Q: What does r²SCAN give for BaHf3N4 (P63/mmc)?
A: The 5p-projected electron count per Ba site in the occupied bands is 5.8, the normalized first moment of the occupied Ba 5p projected density of states about E_F is -13.98 eV, the 5d-projected electron count per Hf site in the occupied bands is 2.2, the normalized first moment of the occupied Hf 5d projected density of states about E_F is -4.68 eV, the 2p-projected electron count per N site in the occupied bands is 4.2 and the normalized first moment of the occupied N 2p projected density of states about E_F is -4.76 eV.

Task: estimate the r²SCAN result for tetragonal ZrTiCoPd (P4mm, tetragonal).
Answer: 4d-projected electron count per Zr site in the occupied bands 3.1, normalized first moment of the occupied Zr 4d projected density of states about E_F -1.95 eV, 3d-projected electron count per Ti site in the occupied bands 2.9, normalized first moment of the occupied Ti 3d projected density of states about E_F -2.41 eV, 3d-projected electron count per Co site in the occupied bands 7.8 and normalized first moment of the occupied Co 3d projected density of states about E_F -2.46 eV

Q: What does r²SCAN+rVV10 give for monoclinic Tl3AtF2 (P2_1/m, monoclinic)?
A: The 2p-projected electron count per F site in the occupied bands is 5.6 and the occupied F 2p band centre relative to the VBM is -3.84 eV.

Task: estimate the r²SCAN+rVV10 result for tetragonal La5AgTe8 (I-4, tetragonal).
Answer: 4d-projected electron count per Ag site in the occupied bands 9.9, occupied Ag 4d band centre relative to the VBM -3.32 eV, 5d-projected electron count per La site in the occupied bands 1.9, 4f-projected electron count per La site in the occupied bands 0.2, occupied La 4f band centre relative to the VBM -1.18 eV and 5s-projected electron count per Te site in the occupied bands 1.7

Task: estimate the r²SCAN+rVV10 result for triclinic C16H13ClO2 (P1, triclinic).
Answer: 3p-projected electron count per Cl site in the occupied bands 5.1 and occupied Cl 3p band centre relative to the VBM -3.00 eV

Q: What does r²SCAN give for orthorhombic CsTl2F7 (Cmmm, orthorhombic)?
A: The 5p-projected electron count per Cs site in the occupied bands is 5.9, the occupied Cs 5p band centre relative to the VBM is -3.89 eV, the 6s-projected electron count per Tl site in the occupied bands is 0.6, the occupied Tl 6s band centre relative to the VBM is -4.45 eV, the 6p-projected electron count per Tl site in the occupied bands is 0.5 and the occupied Tl 6p band centre relative to the VBM is -2.32 eV.

Q: What does r²SCAN give for monoclinic Ca3In2Si4 (C2/m, monoclinic)?
A: The 5s-projected electron count per In site in the occupied bands is 1.1, the normalized first moment of the occupied In 5s projected density of states about E_F is -6.52 eV, the 5p-projected electron count per In site in the occupied bands is 2.2, the normalized first moment of the occupied In 5p projected density of states about E_F is -4.14 eV, the 3p-projected electron count per Si site in the occupied bands is 3.4 and the normalized first moment of the occupied Si 3p projected density of states about E_F is -2.81 eV.

Task: estimate the r²SCAN result for monoclinic Li4ScOsO6 (C2, monoclinic).
Answer: 3d-projected electron count per Sc site in the occupied bands 1.3, occupied Sc 3d band centre relative to the VBM -4.00 eV, 5d-projected electron count per Os site in the occupied bands 5.3, occupied Os 5d band centre relative to the VBM -4.41 eV, 2p-projected electron count per O site in the occupied bands 5.1 and occupied O 2p band centre relative to the VBM -3.48 eV

Task: estimate the r²SCAN+rVV10 result for cubic ordered In0.75Ga0.25Sb (P-43m, cubic).
Answer: 5s-projected electron count per Sb site in the occupied bands 1.5, occupied Sb 5s band centre relative to the VBM -9.43 eV, 5p-projected electron count per Sb site in the occupied bands 3.5 and occupied Sb 5p band centre relative to the VBM -2.65 eV

Task: estimate the r²SCAN+rVV10 result for tetragonal AgCuHgGeSe4 (I-4, tetragonal).
Answer: 4d-projected electron count per Ag site in the occupied bands 9.8, normalized first moment of the occupied Ag 4d projected density of states about E_F -3.71 eV, 3d-projected electron count per Cu site in the occupied bands 9.7, normalized first moment of the occupied Cu 3d projected density of states about E_F -1.94 eV, 5d-projected electron count per Hg site in the occupied bands 10 and normalized first moment of the occupied Hg 5d projected density of states about E_F -7.14 eV

Q: What does r²SCAN give for Y2Co3Ga (P63/mmc)?
A: The 4p-projected electron count per Ga site in the occupied bands is 2.7 and the normalized first moment of the occupied Ga 4p projected density of states about E_F is -2.59 eV.

Q: What does r²SCAN give for tetragonal MgIr8 (I4/mmm, tetragonal)?
A: The 5d-projected electron count per Ir site in the occupied bands is 7.9 and the normalized first moment of the occupied Ir 5d projected density of states about E_F is -3.76 eV.

Q: What does r²SCAN+rVV10 give for monoclinic Ba6AuAs2N (P2_1/c, monoclinic)?
A: The 4p-projected electron count per As site in the occupied bands is 4.8, the normalized first moment of the occupied As 4p projected density of states about E_F is -2.04 eV, the 2p-projected electron count per N site in the occupied bands is 4.7 and the normalized first moment of the occupied N 2p projected density of states about E_F is -2.01 eV.

Task: estimate the r²SCAN result for trigonal SrInAlGe2 (P3m1, trigonal).
Answer: 5s-projected electron count per In site in the occupied bands 1.0, normalized first moment of the occupied In 5s projected density of states about E_F -6.66 eV, 5p-projected electron count per In site in the occupied bands 1.9, normalized first moment of the occupied In 5p projected density of states about E_F -4.51 eV, 3p-projected electron count per Al site in the occupied bands 1.8 and normalized first moment of the occupied Al 3p projected density of states about E_F -4.34 eV

Q: What does r²SCAN+rVV10 give for orthorhombic C7H8Br2Pd (Pnma, orthorhombic)?
A: The 4d-projected electron count per Pd site in the occupied bands is 8.6, the occupied Pd 4d band centre relative to the VBM is -2.32 eV, the 2p-projected electron count per C site in the occupied bands is 3.0, the 1s-projected electron count per H site in the occupied bands is 0.7, the occupied H 1s band centre relative to the VBM is -5.97 eV and the 4p-projected electron count per Br site in the occupied bands is 5.5.

Q: What does r²SCAN give for cubic Cu5ZnO8 (F-43m, cubic)?
A: The 3d-projected electron count per Cu site in the occupied bands is 9.0, the occupied Cu 3d band centre relative to the VBM is -3.44 eV, the 3d-projected electron count per Zn site in the occupied bands is 9.9, the occupied Zn 3d band centre relative to the VBM is -5.08 eV, the 2p-projected electron count per O site in the occupied bands is 5.1 and the occupied O 2p band centre relative to the VBM is -3.65 eV.